Calculations on CCHCHCHC adsorbed on N-precovered Ir(111) with 3.9 N atoms per nm² (cell cross-section 1.03 nm^2) with rev-vdW-DF2 yield a nearest-neighbour C_ads–Ir_surf distance of 2.00 Å, a r_max(C–C), adsorbate-internal bonds of 1.41 Å and an internal C-H bond length of the adsorbate of 1.09 Å.